First-principles data

formula & symmetry & system & theory & remark & E$_f$ − E$_f$,min for B sites, Co-rich limit bounded by zero native defect formation energy [eV] & E$_f$ − E$_f$,min for B sites, Si-rich limit bounded by zero native defect formation energy [eV] & ΔE$_f$ relative to the most stable B site (midpoint chemical potentials) [eV] \\
\hline
CoSi$_2$ (cobalt disilicide) & Fm-3m & one excess B atom, in a Co site, the original Co pushed off it & r2SCAN meta-GGA & not checked against measurements; probably only metastable against splitting into two defects & 0.64 & 1.58 & 1.11 \\